Calculated properties

Bi3Sb3Se4S2Te3 (space group P1) by B3LYP (remark: doubtful: it includes the strain energy of another functional's geometry) => formation energy referenced to the P-1 phases of Bi6Se4S2Te3 and Sb6Se4S2Te3 2.967 meV per atom